First-principles data

ordered Ga₀.₂₅Al₀.₇₅P in P4̄3m, aluminum-site barium, atomically ordered alloy by DFT-HSE06 -> distance from the Ba atom to its nearest neighbour, P (charge +2) 2.95 Å, displacement of the Ba atom from the lattice site (charge +2) 0.85 Å, distance from the Ba atom to its nearest neighbour, P (charge +1) 2.84 Å, displacement of the Ba atom from the lattice site (charge +1) 0.80 Å, distance from the Ba atom to its nearest neighbour, P (charge 0) 2.86 Å, displacement of the Ba atom from the lattice site (charge 0) 0.50 Å